First-principles data

PbSb2O6-type CaSb2O6 (space group P-31m), +2.4% biaxial strain in the (10-10) plane / DFT-PBEsol / c lattice constant: 5.141 Å / theoretical density: 5.043 g/cm3 / average distance from each atom to its closest neighbor: 2.054 Å / min. O–1NN distance: 2.008 Å / longest O bond length in the first coordination shell: 2.030 Å / lattice strain Δd/d_0 of the (10-10) planes: -1.563 %; vs experiment: unstrained CaSb2O6 (PbSb2O6 type, P-31m): a = 5.23, c = 5.02 Å
hexagonal Pd2PBr (space group P-6m2, no. 187) / rev-vdW-DF2 (remark: doubtful) / c lattice constant: 17.91 Å
trigonal Ga3Al3As5Sb (space group P3m1, no. 156), +1.5% equibiaxial strain in (10-10) / DFT-PBE / c lattice constant: 20.50 Å / theoretical density: 4.309 g/cm3 / average distance from each atom to its closest neighbor: 2.520 Å / min. Ga–1NN distance: 2.517 Å / longest Ga bond length in the first coordination shell: 2.709 Å / lattice strain Δd/d_0 of the (10-10) planes: -0.876 %
tetragonal AlPO4 (space group I-4, no. 82), -1.2% [110] uniaxial strain / DFT-PBEsol / c lattice constant: 7.440 Å / theoretical density: 2.163 g/cm3 / average distance from each atom to its closest neighbor: 1.568 Å / min. O–1NN distance: 1.533 Å / longest O bond length in the first coordination shell: 1.534 Å / mean transverse normal strain: 0.071 %; vs experiment: unstrained AlPO4 (berlinite (α-quartz type), P3121): density = 2.618 g/cm³ (298 K, X-ray diffraction)